Calculations on GeCl3F3Si (space group C2/m, monoclinic) (under 2 GPa pressure) with rVV10 yield a hole eff. mass (directional harmonic avg.) of 1.345 m_0.
When unstrained C (graphite, P63/mmc) is measured, the refractive index is 2.5 (at 589 nm). Calculations on 2H graphite (carbon) (uniaxial strain ∥ [1-100]: -0.75%) with mTASK yield a power reflection coefficient at 589 nm of 25.60 %, an index of refraction at 589 nm of 2.383, an extinction coefficient k at 589 nm of 1.170, an index of refraction at 193 nm of 0.800 and an extinction coefficient k at 193 nm of 1.046.
Calculations on AgSnZnMnSe4 (space group C2, monoclinic) (moments aligned in the same direction) with r²SCAN yield a net magnetization of 0.51 μB/atom.
Calculations on CsZnP (space group P-6m2, hexagonal) (uniaxial strain ∥ [1-100]: -0.8%) with PBEsol+D3(BJ) yield a calculated E_gap of 0.70 eV.
With r²SCAN, we obtain for TiMnFePt (space group F-43m, cubic) (remark: doubtful) a net magnetization of 1.26 μB/atom.
Calculations on NiAu2 (space group C2/m, monoclinic) (under 16 GPa pressure) with GGA-PBEsol yield a net magnetization of 0.06 μB/atom.
Calculations on Cr2GaN (space group P6_3/mmc, hexagonal) with GGA-PBEsol yield a net magnetization of 0.16 μB/atom.
With r²SCAN, we obtain for Sr3CaO (space group Pm-3m) a density of states N(E) averaged over approximately EF ± 0.2 eV of 0.508 states/eV per atom, a Hill shear modulus of 11.84 GPa, an E_VRH of 31.00 GPa, a C11 of 30.88 GPa, a C12 of 25.19 GPa and a C44 of 27.30 GPa.